Simulation summary

monoclinic potassium cerium vanadium sulfide K2Ce2VS6 [C2/m] by r2SCAN+rVV10 -> electron density of states mass 16 m_e, effective density of conduction states at 300 K 1.6e+21 per cm³, distance to the next conduction band of its spin 0.00 eV, distance to the conduction bottom of the other spin 0.32 eV, hole mass 23 m_e, hole density of states mass 14 m_e
monoclinic gallium iodide Ga2I3 [P2_1/c] by r2SCAN+rVV10 -> electron density of states mass 4.8 m_e, effective density of conduction states at 300 K 2.7e+20 per cm³, distance to the next conduction band 0.00 eV, hole mass 1.2 m_e, hole density of states mass 2.2 m_e, effective density of valence states at 300 K 8.3e+19 per cm³
monoclinic AgAsO4 [C2/c] by r2SCAN -> electron density of states mass 5.8 m_e, effective density of conduction states at 300 K 3.5e+20 per cm³, distance to the next conduction band 0.06 eV, hole mass 3.9 m_e, hole density of states mass 5.5 m_e, effective density of valence states at 300 K 3.3e+20 per cm³
GaAsO4 [Cmcm] by r2SCAN -> electron density of states mass 0.33 m_e, effective density of conduction states at 300 K 4.7e+18 per cm³, distance to the next conduction band 2.69 eV, hole mass 2.0 m_e, hole density of states mass 3.0 m_e, effective density of valence states at 300 K 1.3e+20 per cm³